First-principles data

## p(2×2)-O/Ir(111) (0.25 ML, fcc hollow), surface Ir atom (bonded to O and 9 Ir, and to C of the adsorbate; 1.0 Å below the adsorbate-free surface's top heavy atom) beside the adsorbed product of the step Ru(EtCp)2 → Ru(EtCp)* + EtCp*, coverage 0.98 per nm²
RPBE ΔSCF on r2SCAN+rVV10 geometries results
remark: its lab check passed, but had no case like this; the product may have lower forms
E$_B$(Ir 4f7/2) (E$_F$ = 0, calibrated to one experimental line): 60.75 eV
E$_B$(Ir 4f7/2) − E$_B$(substrate Ir 4f7/2): -0.06 eV